First-principles data

## Ti6HfAl (space group P-6m2, No. 187)
HSE06 hybrid DFT results
theoretical VBM–CBM gap: 0.00 eV

## CdSnTe2 (space group R-3m, No. 166), on the lattice of MgSnTe2
DFT (PBEsol) results
room-temperature resistivity: 66.6 uOhm cm